Computed values

compound	case	functional	remark	free-surface segregation energy from a substitutional site in bulk Ir (negative if bound) (solute on the Ir fracture surface) [eV]
F at the Ir(111)/N-terminated wurtzite AlN(000-1) coincidence interface	Γ = 1/0.77 atoms/nm², 4:3 interface supercell, twisted by 30°, AlN lattice strained 1% and 1%	DFT (r2SCAN)	not checked against measurements; an idealized interface, with no sites tried inside the AlN; a lower, rearranged form isn't counted; a lower, rearranged form on a fracture surface isn't counted; the fracture surfaces are metastable	-5.02